DFT results

[r2SCAN+rVV10] cubic TaN(100), initially unterminated, after 1.3 N/nm² were exchanged for 3 Cl each, 0.77 nm² cell (remark: from a provisional projection; r2SCAN+rVV10's magnetism here may be an artefact; the starting surface has a lower form): bond-averaged Cl-Ta ICOHP for added Cl atoms with Ta coordination number 1 = -5.02 eV, mean ICOBI per Cl–Ta bond, added Cl with 1 Ta neighbors = 0.79